{"formula": "amorphous InGaZnO₄", "case": "O atom (bonded to 1 In, 1 Ga and 1 Zn at 1.82 to 2.25 Å), defect-free, quenched sample 5", "xc": "r2SCAN with semicore states", "remark": "such values missed their lab check; a learned potential made the glass", "oxygen-17 quadrupolar coupling C_Q [MHz]": 4.14}
{"formula": "In-Ga-Zn oxide (amorphous, 3:1:2 metal atomic ratio)", "case": "O atom (bonded to 1 In and 3 Zn; 3.35 Å from the defect) at an O vacancy (charge +2; the missing O was bonded to 3 In and 1 Zn; nearest metals Zn at 1.9 Å, In at 1.9 Å, In at 2.6 Å, In at 2.9 Å and In at 3.0 Å)", "xc": "HSE06 on r2SCAN geometries", "remark": "such values missed their lab check; a learned potential made the glass", "oxygen-17 quadrupolar coupling C_Q [MHz]": 2.79}
{"formula": "amorphous In₂O₃", "case": "O atom (bonded to 3 In; 3.12 Å from the defect) at an O vacancy (charge 0; the missing O was bonded to 3 In; nearest metals In at 1.9 Å, In at 2.4 Å, In at 3.1 Å, In at 3.7 Å and In at 3.8 Å)", "xc": "HSE06 on r2SCAN geometries", "remark": "such values missed their lab check; a learned potential made the glass; the structure isn't a minimum in HSE06; it may ionize in a larger cell; includes a lasting rearrangement of the glass", "oxygen-17 quadrupolar coupling C_Q [MHz]": 4.59}
{"formula": "In-Ga-Zn oxide (amorphous, 1:2:1 metal atomic ratio)", "case": "O atom (bonded to 2 Ga and 1 Zn; 2.77 Å from the defect) at an O vacancy (charge 0; the missing O was bonded to 1 In, 2 Ga and 1 Zn; nearest metals Ga at 1.6 Å, In at 1.6 Å, Zn at 1.9 Å, Ga at 3.2 Å and Ga at 3.2 Å)", "xc": "HSE06 on r2SCAN geometries", "remark": "such values missed their lab check; a learned potential made the glass; includes a lasting rearrangement of the glass", "oxygen-17 quadrupolar coupling C_Q [MHz]": 5.23}